Calculated properties

ordered Ga0.375Al0.625P (Amm2), Zn replacing Ga (site 2 of 2), 1 in 6; HSE; calculated widest gap near the Fermi level 1.990 eV; calculated gap between filled and empty levels 0.000 eV
KYIn2I6 (R3), S replacing I (2-fold site), 1 in 18; HSE; calculated widest gap near the Fermi level 1.854 eV; calculated gap between filled and empty levels 0.964 eV; net spin moment of the cell 1 μB; largest spin moment on one atom 0.240 μB